Relaxed structures from a DFT study of interstitial O near the interface of amorphous HfO2 on amorphous SiO2

They can include metastable forms and reference structures, such as a clean host or a free molecule. Learned potentials proposed many of the starting structures, and made any amorphous part.

A periodic cell (Hf80O301Si70, charge -2), relaxed in HSE06:
451
Lattice="11 11 0 -11 11 0 0 0 24.3671" pbc="T T T"
O 7.113 14.838 0.04
Hf -2.981 18.62 0.027
Hf -2.932 7.413 0.167
Hf -7.658 10.761 0.245
Si -2.971 13.413 0.213
Si 7.998 13.481 0.191
O -3.766 14.852 0.158
Hf 3.406 10.646 0.335
O 1.34 14.251 0.444
O 1.233 3.289 0.525
O 0.98 8.763 0.819
O 0.987 19.702 0.793
Hf -6.638 7.575 0.9
O -4.012 12.341 0.892
O 6.966 12.418 0.89
O 6.265 8.338 0.978
O -1.693 2.88 1.098
Hf 4.529 7.342 1.083
O -1.604 13.733 1.062
Hf -0.37 4.604 1.195
O -4.738 8.02 1.191
Hf -0.18 15.414 1.196
O -1.942 19.999 1.234
O -9.314 11.287 1.335
O -1.984 8.779 1.419
Hf 7.225 10.246 1.38
O 1.72 11.355 1.353
O -2.297 5.924 1.544
Hf -3.749 10.144 1.471
Hf -0.139 10.538 1.542
Hf -0.224 21.516 1.51
O -2.431 17.517 1.715
O -7.406 9.325 1.823
O 3.752 9.336 1.935
O 8.932 11.317 1.924
O -6.987 11.925 1.86
O 4.086 11.931 1.895
O -2.058 11.204 1.96
Hf -8.696 13.17 2.046
Hf 2.431 13.202 1.981
O 5.681 5.877 2.209
O 0.656 16.903 2.199
O 0.628 5.894 2.308
O 3.401 17.735 2.443
O 4.118 14.451 2.515
O 3.308 6.758 2.571
O -6.9 14.372 2.566
Hf -5.376 12.981 2.738
Hf 5.671 13.016 2.732
O 0.066 1.265 2.944
O -5.182 10.839 2.929
O -3.678 14.088 2.878
Hf -3.494 16.174 2.904
O 5.935 10.912 2.967
O 7.358 14.094 2.985
O -1.365 15.295 3.031
O 0.004 20.125 3.003
Hf -1.808 1.938 3.128
O 7.458 9.08 3.117
O 0.112 9.205 3.095
O -0.021 12.18 3.053
Hf -1.874 12.958 3.129
O 1.204 14.442 3.121
Hf 1.474 18.662 3.088
Hf -1.842 19.089 3.127
O -1.239 4.171 3.246
Hf -3.117 5.047 3.225
Hf 1.559 7.667 3.245
O 1.336 3.42 3.331
O -3.525 9.167 3.295
Hf -1.728 8.325 3.412
Hf -7.328 10.474 3.463
Hf 3.776 10.538 3.529
O -5.052 5.548 3.638
Hf 4.259 5.194 3.653
Hf 3.969 16.185 3.693
O -8.461 12.074 3.891
O 2.549 12.145 3.863
Hf 0.205 16.005 4.245
Hf 0.368 5.001 4.333
O -8.338 8.781 4.348
O 8.16 11.614 4.342
O -0.233 18.077 4.253
O -2.726 6.718 4.382
O -0.186 7.119 4.377
O 2.713 8.875 4.439
O -2.916 11.646 4.358
O -4.837 15.844 4.415
O -2.884 17.531 4.358
O 2.07 16.963 4.533
O 5.257 12.787 4.625
O 2.09 6.047 4.652
O -5.66 12.688 4.662
Hf 6.774 9.97 4.797
Hf -4.399 10.127 4.836
Hf 1.068 1.963 4.943
Hf 1.007 12.935 4.867
O 9.041 9.061 5.139
O -1.116 13.429 5.123
O -1.044 2.341 5.17
O -6.396 10.17 5.179
O 4.765 10.182 5.19
O 3.816 3.904 5.301
O -1.799 9.13 5.321
O 3.75 14.908 5.287
O -4.927 8.192 5.436
O -3.395 4.463 5.463
O 4.443 6.365 5.467
O 6.109 8.149 5.453
O 4.416 17.296 5.531
O -10.771 11.153 5.641
Hf -4.5 6.255 5.71
O 0.202 11.22 5.718
O 1.134 14.841 5.677
O 1.231 3.855 5.782
Hf -4.441 17.193 5.871
O -0.852 5.318 6.034
O -0.912 16.35 5.967
Hf -6.966 8.369 6.077
Hf 4.109 8.391 6.074
Hf -1.882 11.36 6.067
Hf 9.154 11.369 6.053
Hf -1.277 18.403 6.098
Hf -1.227 7.322 6.194
Hf -6.627 13.23 6.319
Hf 4.358 13.235 6.329
Hf 2.72 5.177 6.501
Hf 2.594 16.144 6.516
Hf -1.942 3.64 6.561
O -8.636 12.616 6.589
O 2.34 12.658 6.589
O -3.761 10.687 6.683
O 7.28 10.659 6.662
Hf -1.679 14.603 6.838
O -3.314 15.724 6.829
O 0.389 19.06 7.046
O -2.988 6.816 7.077
O 0.408 8.061 7.102
O 8.321 12.859 7.121
O -2.938 18.165 7.134
Hf 0.759 10.098 7.243
O -2.638 12.862 7.174
Hf 0.788 21.087 7.186
O -8.268 9.693 7.312
O 3.013 18.011 7.334
O 3.127 7.031 7.393
O 2.707 9.721 7.358
O -6.165 11.539 7.514
O 4.822 11.573 7.509
O -5.181 13.843 7.61
O 5.851 13.895 7.564
O 9.776 10.298 7.708
O -1.256 10.338 7.764
O 3.357 3.672 7.913
O -5.99 8.686 7.854
O 5.032 8.743 7.868
O 3.364 14.697 7.904
O -0.015 3.058 8.007
O 1.23 5.526 8.005
O 5.699 5.816 8.033
O 1.186 16.482 8.044
O -5.198 5.778 8.056
O 0.031 14.11 8.059
Hf -4.293 12.006 8.228
Hf 6.715 11.954 8.167
Hf 1.803 2.246 8.47
O -2.219 4.247 8.482
Hf 1.836 13.225 8.492
Hf 1.669 7.426 8.738
O -10.156 11.453 8.658
O 0.819 11.49 8.697
Hf -3.193 16.878 8.719
Hf 1.605 18.402 8.726
O -2.056 15.102 8.848
Hf -3.234 6.03 8.944
Hf -7.015 10.319 8.899
Hf 3.999 10.297 8.918
Hf -0.178 4.648 9.221
Hf -5.943 14.989 9.222
Hf 5.089 15.001 9.201
O -1.25 6.49 9.283
Hf 4.915 7.33 9.289
Hf -6.122 7.357 9.336
O -1.228 17.429 9.317
Hf -0.131 15.642 9.449
O 0.401 8.945 9.55
O 6.084 10.404 9.524
O -7.719 12.241 9.493
O 3.305 12.251 9.508
O 0.399 19.916 9.538
O -7.854 8.436 9.62
O 3.178 8.461 9.65
O -4.943 10.418 9.556
O 8.415 12.094 9.573
Hf -0.959 10.822 9.738
Hf 10.068 10.785 9.685
O -2.592 12.14 9.659
O 6.938 7.464 9.752
O -4.096 7.582 9.819
O 3.779 5.768 9.921
O 3.806 16.749 9.91
O 5.956 13.181 10.007
O -5.066 13.177 10.055
O -4.186 15.598 10.1
O -4.151 4.603 10.156
O 1.372 3.544 10.263
O 1.435 14.496 10.343
O 1.058 6.281 10.472
Hf 7.988 13.886 10.485
O 1.084 17.242 10.515
O 9.063 9.228 10.604
O -1.967 9.259 10.634
Hf -2.992 13.96 10.558
O -1.166 3.69 10.864
Hf -0.58 7.686 10.879
Hf 7.048 9.245 10.872
Hf -0.611 18.661 10.883
Hf -3.972 9.355 10.97
O -7.044 14.611 10.995
O 4.019 14.614 11.016
O -0.208 0.893 11.104
O -1.095 14.636 11.09
O -0.168 11.834 11.189
O -5.9 8.32 11.292
O 5.133 8.304 11.276
O -7.126 10.56 11.257
O 3.912 10.556 11.261
Hf 2.58 5.059 11.416
Hf -6.799 12.641 11.359
Hf 4.247 12.634 11.365
Hf 2.631 16.036 11.456
Hf 0.261 2.595 11.862
O -1.984 6.65 11.943
Hf 0.343 13.523 11.956
O -1.933 17.566 11.961
O 7.317 10.785 12.057
O -3.689 10.89 12.136
Si -6.826 9.299 12.21
Si 4.215 9.284 12.202
O -8.642 12.862 12.321
O 7.908 13.336 12.332
O 2.447 12.836 12.388
O -3.203 13.456 12.429
O 0.377 7.954 12.561
O 0.358 18.956 12.562
O 0.999 4.342 12.943
O 7.288 8.13 12.918
Si 7.056 12.093 12.944
O -5.599 12.53 12.912
O 5.497 12.511 12.872
O 3.478 5.858 13.001
O -3.723 8.217 12.981
O -8.064 8.694 13.049
Si -4.022 12.194 13.021
O 1.077 15.3 13.016
O 3.518 16.899 13.007
O 2.982 8.675 13.057
Si -2.561 18.023 13.341
Si -2.568 7.094 13.35
O -5.784 9.731 13.41
O 5.248 9.703 13.416
O 0.316 1.911 13.756
Si -9.159 12.428 13.822
O 0.403 12.848 13.842
Si 1.939 12.405 13.894
O -9.042 10.859 14.022
Si 0.092 7.645 14.104
Si 6.211 8.607 14.087
Si -4.819 8.675 14.144
O 2.103 10.845 14.095
Si 0.073 18.63 14.102
O -3.254 5.922 14.221
O -3.246 16.849 14.207
O -1.369 4.175 14.273
Si 4.335 6.013 14.348
O -1.507 7.863 14.313
O -1.317 15.135 14.344
O -1.527 18.81 14.317
Si 0.23 4.577 14.389
O -5.621 7.315 14.421
O 5.385 7.263 14.363
Si 2.39 9.323 14.431
Si -8.69 9.359 14.4
O 7.586 11.806 14.448
Si 0.277 15.567 14.441
Si 4.34 17.053 14.376
O -3.53 11.901 14.543
O 0.419 6.159 14.608
O -5.915 15.593 14.605
O 5.083 15.628 14.629
O 0.439 17.156 14.614
O -8.209 13.163 14.885
O 2.857 13.188 14.944
O 1.033 8.636 14.954
O 0.986 19.643 14.958
Si -2.578 4.794 15.172
O 7.14 9.278 15.226
Si -2.565 15.756 15.192
O -3.933 9.385 15.296
O -7.606 9.336 15.599
O 3.51 6.297 15.734
O 3.445 9.273 15.659
Si 7.68 10.774 15.657
Si -3.329 10.863 15.736
O 3.485 17.316 15.746
O -3.765 3.849 15.776
O 0.7 3.895 15.776
O -3.762 14.813 15.785
O 0.76 14.92 15.845
Si -5.381 14.919 15.981
Si 5.62 14.947 16.001
O -1.802 10.924 16.315
O 9.155 10.864 16.345
O -6.073 13.482 16.297
O 4.97 13.503 16.346
O -1.832 5.453 16.443
Si -7.622 13.025 16.378
Si 3.43 13.022 16.438
O -1.858 16.472 16.457
O 0.257 1.453 16.836
O 6.644 11.211 16.799
O -7.916 11.547 16.928
O 3.153 11.525 16.942
O 0.302 12.469 16.876
O -4.21 11.299 17.008
Si 0.862 2.965 17.078
Si -7.646 9.979 17.077
Si 3.366 9.951 17.124
Si 0.909 13.974 17.138
Si 4.259 6.251 17.177
O -5.898 15.855 17.219
O 5.086 15.878 17.235
Si 4.213 17.253 17.199
O 2.461 2.943 17.351
O -5.676 7.402 17.442
O 5.401 7.379 17.391
O 2.505 13.921 17.421
Si -0.982 11.686 17.498
Si 9.995 11.655 17.489
O -6.251 9.886 17.809
O 4.714 9.836 17.949
Si -2.066 5.72 18.009
O -8.65 9.122 18.006
O 2.322 9.12 18.033
Si -2.029 16.751 18.027
Si 6.171 10.433 18.11
O -3.37 6.587 18.194
Si -4.818 10.416 18.191
O 3.161 6.556 18.325
O -1.842 12.838 18.278
O 9.132 12.806 18.266
O 3.102 17.536 18.341
O -3.299 17.648 18.285
O 0.125 3.501 18.423
O -3.962 9.082 18.525
O 7.054 9.128 18.487
O 0.164 14.503 18.483
O -0.809 6.516 18.599
Si -4.539 7.57 18.579
Si 6.486 7.608 18.571
O -0.735 17.52 18.588
O -0.565 10.639 18.666
O 10.43 10.614 18.655
O -2.32 4.334 18.788
O -2.286 15.365 18.806
Si -1.318 3.113 19.066
Si 2.604 7.899 19.075
Si -1.299 14.136 19.096
Si 2.612 18.919 19.069
O 6.181 11.513 19.271
O -4.933 11.334 19.485
O 1.233 7.551 19.779
O 1.257 18.623 19.829
Si -0.312 7.226 19.95
O 5.912 7.23 20.032
Si -0.279 18.221 19.963
O -5.065 7.17 20.056
O -7.322 8.415 20.191
O -1.107 8.607 20.231
Si -1.039 10.216 20.165
Si 9.935 10.2 20.151
O -1.104 19.589 20.247
O 3.611 8.372 20.254
O -2.5 10.821 20.477
O 8.471 10.799 20.451
Si 7.077 11.593 20.587
O -1.258 2.888 20.679
Si -3.911 11.566 20.691
O -1.291 13.917 20.712
O -3.747 13.155 20.802
O 7.279 13.16 20.828
Si -6.243 7.598 21.085
Si 4.742 7.577 21.101
O -0.474 6.211 21.198
O -0.431 17.154 21.177
O -0.057 21.839 21.245
O -0.003 10.794 21.268
Si -2.563 2.907 21.652
O 4.053 6.235 21.687
Si -2.617 13.918 21.658
O 3.98 17.311 21.68
O 6.205 10.966 21.762
O -3.078 4.397 21.975
O -4.624 11.008 22.008
O -3.154 15.39 22.028
O 5.402 8.532 22.237
O -5.566 8.554 22.214
O 1.047 1.819 22.598
O 1.179 12.754 22.558
O 5.316 15.281 22.573
O 2.662 4.066 22.712
Si 0.555 11.239 22.716
Si -10.542 11.291 22.702
O 2.727 15.056 22.687
Si -0.3 6.606 22.761
O 1.104 7.461 22.835
O -5.711 15.218 22.768
Si 3.965 16.143 22.822
Si -0.316 17.536 22.755
O 1.07 18.429 22.823
Si 3.931 5.114 22.873
Si 6.113 9.842 22.888
Si -4.836 9.775 22.994
Si -4.22 4.729 23.084
O -9.271 10.219 23.053
O 1.827 10.177 23.087
O -2.465 13.098 23.057
O 8.589 13.122 23.072
O -1.527 18.493 23.107
O -1.502 7.536 23.213
Si -4.236 15.71 23.207
Si 2.142 13.733 23.431
Si 2.009 2.794 23.489
O -4.161 6.266 23.459
O 7.543 9.554 23.587
O -4.2 17.248 23.586
Si 1.637 19.63 23.701
O -0.275 5.327 23.75
Si 1.713 8.6 23.771
O -3.479 9.382 23.778
O -0.318 16.286 23.795
O -7.748 8.586 23.853
O -0.431 11.047 23.943
O 10.489 11.043 23.927
O 3.305 8.522 24.04
O 5.304 10.526 24.116
O -7.871 12.811 24.119
O -5.704 10.334 24.249
O 3.233 12.8 24.157
O 3.996 16.879 24.249
O 3.874 5.869 24.274
